Computed values

crystal; space group; case; method; remark; result
monoclinic hafnium oxide; P21/c, #14; Mg-Li pair (Mg_Hf–Li_i); r2SCAN; the host may rearrange around Mg_Hf–Li_i(+1); E_bind for (Mg_Hf–Li_i)^{•} formed from Mg_Hf^{×} + Li_i^{•} (isolated defects minus complex) 0.58 eV
SrAg0.233Cu0.767SF; P4/nmm; random alloy; HSE06; -; computed band gap Eg 2.67 eV
rhombohedral antimony telluride; R-3m, #166; Te-on-Sb antisite defect (Te_Sb), defect formation energy minimized over growth conditions; r2SCAN+rVV10 with HSE06 band edges; -; formation energy with the Fermi level at midgap 0.49 eV
monoclinic indium monoselenide; -; F on the Se site (F_Se); r2SCAN+rVV10 with HSE06 band edges; -; "ε(+/-) − Ev 1.19 eV; Ec − ε(+/-) 0.39 eV"